1. hexagonal Mg15In (P-6m2): r²SCAN density of states at the Fermi level 0.36 per eV per atom
2. Cs2KScAs2 (Ibam): r2SCAN+rVV10 heat of formation -0.9 eV/atom